Simulation summary

| compound | space group | functional | bulk elastic modulus [GPa] |
|---|---|---|---|
| Ca2SnSiO6 | C2/m | MACE-MPA-0 (machine-learned potential) | 151 |
| Lu2Si2O7 | P21/c | GGA-PBEsol | 148 |
| Zr2TiPt9 | P-3m1 | EAM (force field) | 159 |
| Ba2AuAs | Fm-3m | PBE0-1/3 | 38 |
| NbW2Mo | Immm | PET-OMat-S (machine-learned potential) | 255 |
| GaGeO3 | P-31m | GGA-PBEsol | 126 |
| RuCo2Cu4Au2 | Immm | PET-OMat-S (machine-learned potential) | 155 |
| In4Al4PNAs6 | I-42m | PET-OMat-S+D3(BJ) (machine-learned potential) | 70 |
| Ba3Ta4O12 | Im-3m | HSE | 207 |
| NbNiGe | I4/mmm | GGA-PBEsol | 204 |
| WMo2Al | P42/mmc | r²SCAN | 247 |
| Sr2NiCu3Si2 | P3m1 | MACE-MPA-0 (machine-learned potential) | 62 |